DFT results

Q: What does PBEsol on r2SCAN geometries give for Ga solute in tetragonal Nb4N3 (I4/mmm) (chemical-potential range limited by precipitation of the pure elements or by vacancies forming spontaneously, without other compounds as competing phases) (remark: not checked against measurements)?
A: The activation energy for interstitial diffusion at equilibrium under Nb-rich conditions, referenced to the most stable site is 4.65 eV and the activation energy for interstitial diffusion at equilibrium under N-rich conditions, referenced to the most stable site is 6.68 eV.